DFT results

r2SCAN run on non-crystalline InGaZnO4, O atom (bonded to 3 In and 1 Ga; 3.58 Å from the defect) at an O vacancy (charge 0; the missing O was bonded to 1 In and 3 Zn; nearest metals Zn at 1.6 Å, In at 1.7 Å, Zn at 1.8 Å, Zn at 2.8 Å and Zn at 3.3 Å) (remark: such values missed their lab check; a learned potential made the glass; includes a lasting rearrangement of the glass) finished: quadrupole coupling C_Q of ¹⁷O = -1.02 MHz, field-gradient asymmetry η = 0.56
HSE06 on r2SCAN geometries run on amorphous In-Ga oxide (In:Ga = 3:1), O atom (bonded to 3 In and 1 Ga; 2.70 Å from the defect) at an O vacancy holding one H (charge -1; as H on metal; the missing O was bonded to 4 In; nearest metals Ga at 1.6 Å, In at 2.2 Å, In at 2.3 Å, In at 2.6 Å and In at 3.7 Å) (remark: such values missed their lab check; a learned potential made the glass; it may ionize in a larger cell; metals trap two of the electrons, and in HSE06 such forms are almost never as stable as charge +1) finished: quadrupole coupling C_Q of ¹⁷O = 3.69 MHz
LAK on r2SCAN geometries run on non-crystalline In2O3, O atom (bonded to 4 In at 2.17 to 2.33 Å), sample 1, generated by quenching, no defect introduced (remark: such values missed their lab check; a learned potential made the glass) finished: quadrupole coupling C_Q of ¹⁷O = 2.41 MHz
LAK on r2SCAN geometries run on a-InZnO (In:Zn = 1:1), O atom (bonded to 4 Zn; to 1 In and 3 Zn without the defect; 2.85 Å from the defect) at interstitial H (charge -1; as a hydroxyl; nearest metals Zn at 2.4 Å, Zn at 2.6 Å, Zn at 2.7 Å, Zn at 2.7 Å and Zn at 2.9 Å) (remark: such values missed their lab check; a learned potential made the glass; it may ionize in a larger cell; metals trap two of the electrons, and in HSE06 such forms are almost never as stable as charge +1; includes a lasting rearrangement of the glass) finished: quadrupole coupling C_Q of ¹⁷O = 1.82 MHz
HSE06 on r2SCAN geometries run on amorphous indium gallium zinc oxide with an atomic ratio of In:Ga:Zn = 1:1:4, O atom (neighbours Zn at 1.90 Å (which has 3 O), Ga at 1.93 Å (5 O), In at 2.16 Å (4 O); 2.15 Å from the defect) at an O vacancy (charge +2; the missing O was bonded to 1 In and 3 Zn; nearest metals In at 1.6 Å, Zn at 2.5 Å, Zn at 2.5 Å, Zn at 2.7 Å and Ga at 3.0 Å) (remark: such values missed their lab check; a learned potential made the glass) finished: quadrupole coupling C_Q of ¹⁷O = 5.96 MHz, field-gradient asymmetry η = 0.65
HSE06 on r2SCAN geometries run on amorphous In-Ga-Zn oxide (In:Ga:Zn = 4:2:3), O atom (bonded to 3 In; to 3 In and 1 Zn without the defect; 2.50 Å from the defect) at an O vacancy holding two H (charge +2; as one H on metal and a hydroxyl; the missing O was bonded to 1 In, 1 Ga and 2 Zn; nearest metals Ga at 1.8 Å, Zn at 2.1 Å, In at 2.5 Å, Zn at 2.9 Å and Zn at 3.5 Å) (remark: such values missed their lab check; a learned potential made the glass) finished: quadrupole coupling C_Q of ¹⁷O = 4.59 MHz
HSE06 on r2SCAN geometries run on amorphous indium gallium zinc oxide with an atomic ratio of In:Ga:Zn = 2:1:1, O atom (bonded to 2 In and 1 Ga; 2.39 Å from the defect) at interstitial H (charge +1; as a hydroxyl; nearest metals In at 2.6 Å, In at 2.7 Å, In at 2.7 Å, Zn at 2.8 Å and Ga at 3.2 Å) (remark: such values missed their lab check; a learned potential made the glass) finished: quadrupole coupling C_Q of ¹⁷O = 4.57 MHz
LAK on r2SCAN geometries run on amorphous In-Ga oxide (In:Ga = 1:1), O atom (bonded to 2 In and 1 Ga at 1.87 to 2.12 Å), defect-free, quenched sample 2 (remark: such values missed their lab check; a learned potential made the glass) finished: quadrupole coupling C_Q of ¹⁷O = 3.57 MHz